First-principles data

HSE run on ordered PbS0.5Te0.5 [Pmc2_1, no. 26] (remark: doubtful: it relaxed to a cell whose proportions differ from the given one's by over 8%) finished: theoretical smallest direct gap = 1.859 eV
r²SCAN+D3(BJ) run on 4Ha-tantalum diselenide, +1.5% biaxial strain in the (0001) plane finished: density of states within about 0.4 eV of the Fermi level = 0.655 states/eV per atom, energy relative to the unstrained cell = 6.505 meV/atom, mean in-plane stress, positive in tension = 3.177 GPa
r²SCAN run on Ti3InN [Pm-3m], -2.4% uniaxial strain along [001], other dimensions held finished: energy relative to the unstrained cell = 3.578 meV/atom, uniaxial stress, positive in tension = -3.895 GPa
PET-OMat-S (machine-learned potential) run on VCrMnGe [F-43m, no. 216], -3.6% uniaxial strain along [110] finished: volume = 12.3 Å³ per atom